Calculated properties

According to r2SCAN+rVV10//rev-vdW-DF2, the elementary step C2H6* → C2H5* + H* at the Al/Ru-terminated (110) surface of RuAl (remark: not checked against measurements; the slab's lower magnetic state isn't used) has a reaction energy E_rxn, non-interacting separate adsorbates of -0.42 eV. At the optB88-vdW//rev-vdW-DF2 level, the reaction CH3OH* → CH2OH* + H* on Ru(0001) precovered with 1.9 (Cp) per nm² (1.59 nm² cell) (remark: not checked against measurements) shows a reaction energy E_rxn, non-interacting separate adsorbates of -0.08 eV. At the RPBE//r2SCAN+rVV10 level, the reaction C2H5* → H* + C2H4(g) (β-hydride elimination; the group's β H atom goes to a surface P atom that is bonded to its site) at two bonded surface atoms (In-C2H5 and bare P) on otherwise clean InP(111)A 2×2 surface (1.80 nm² surface cell) (remark: not checked against measurements) shows an energy of reaction to the separated products of 0.57 eV, a reaction energy to the adsorbed products, before desorption of 0.86 eV and a product desorption energy of -0.29 eV. At the optB88-vdW//rev-vdW-DF2 level, on Rh(100), the step Rh(cyclo-C(CH2)CHCHCHCH)(a) → Rh(a) + cyclo-C(CH2)CHCHCHCH(a) (remark: this method puts whole depositions too far uphill; an adsorbate's ring lies on the surface, and has nearly left its metal) shows a reaction energy E_rxn, non-interacting separate adsorbates of -0.08 eV.